[DD-r²SCANH] cubic Ge6 O8 Si1 [F-43m, #216]: computed energy band gap = 4.18 eV
[MACE-MPA-0 (machine-learned potential)] tetragonal Mn3 Nb2 V1 [P4/mmm, #123], +2% isotropic strain within the (110) plane: average volume per atom = 13.9 A^3/atom
[vdW-DF2] Cd5S2Se3 [R3m], +1% biaxial strain in the (0001) plane: average volume per atom = 30.9 A^3/atom
[r2SCAN meta-GGA] rhombohedral F6 Pd1 Sr1 [R-3, #148]: ε(0) = 5.4
[DFT (PBEsol)] alpha-Zr [P6_3/mmc, #194]: ρλ along the c-axis = 9.370 10⁻¹⁶ Ω m²
[DD-RSH-CAM] Y4Te3SeS3 [C2]: computed energy band gap = 2.33 eV
[optB88-vdW] monoclinic Ag1 Al2 I1 S3 [Cm, #8] (remark: doubtful): hole conductivity effective mass (directional harmonic mean) = 0.929 m_0
[DFT (PBEsol)] tetragonal Cd2 Hg2 Pb1 Se5 [I-4m2, #119]: formation energy = -0.35 eV per atom
[LAK] trigonal Ge1 H1 In1 Sr1 [P3m1, #156]: hole conductivity effective mass (directional harmonic mean) = 0.155 m_0
[PET-OMat-S (machine-learned potential)] orthorhombic Ba1 Ge6 Pt2 Sr1 [Amm2, #38] (remark: without LO-TO splitting): top zone-centre optical mode = 228 cm⁻¹
[DFT (PBEsol)] Ir3ZnGa2 [P4/mmm]: formation energy = -0.37 eV per atom
[TASK] Ga3AlP3N [Amm2]: hole conductivity effective mass (directional harmonic mean) = 0.271 m_0